First-principles data

r2SCAN predicts that LaYBr3Cl3 (No. 174) (+1.5% (0001) biaxial strain) (remark: doubtful) has a harmonic mean of the directional hole effective masses of 1.083 m0. PBEsol predicts that Hf2TiO6 (P-3m1) (on the lattice of Hf2ZrO6) has a harmonic mean of the directional hole effective masses of 0.697 m0. r2SCAN gives BaSrHfTiO6 (No. 8) ([001] axis strained by +2%, remaining dimensions unchanged) (remark: doubtful) a harmonic mean of the directional hole effective masses of 1.304 m0 and an E_strain of 4.975 meV/atom. r2SCAN predicts that Mg2GeSiO6 (No. 9) has a harmonic mean of the directional hole effective masses of 2.323 m0. PBE gives GeSi3O8 (No. 12) a harmonic mean of the directional hole effective masses of 1.311 m0. PBE predicts that InAlN2 (No. 187) has a harmonic mean of the directional hole effective masses of 0.606 m0. PBE+D3(BJ) predicts that AlB7N8 (No. 25) (remark: doubtful) has a harmonic mean of the directional hole effective masses of 1.121 m0. PBEsol predicts that Sn2GeSiO8 (No. 10) (+4.5% (001) biaxial strain) has a harmonic mean of the directional hole effective masses of 3.164 m0, an E_strain of 40.52 meV/atom and an average in-plane stress (tensile positive) of 13.82 GPa.